Compound & System & Method & Remark & Result \\
\hline
added Mo atom in a-TiO$_{2}$ & charge +5, Fermi level at mid-gap, mean over cells' lowest sites & DD-PBE0 on r2SCAN geometries & not checked against measurements; a learned potential made the glass & insertion energy relative to an isolated Mo atom -10.15 eV \\
x = 1.75 composition of a-SiOₓ modeled by Si$_{40}$O$_{70}$ & one Ar atom, at one cell's lowest site, centred 3.2 Å from the nearest atom of the undisturbed glass, closest contact Ar to O 3.25 Å & PBE0-D3(BJ) on r2SCAN+rVV10 geometries & not checked against measurements; the glass is a bond-switching model & incorporation energy E$_{inc}$ (free-gas reference, negative means bound) -0.24 eV \\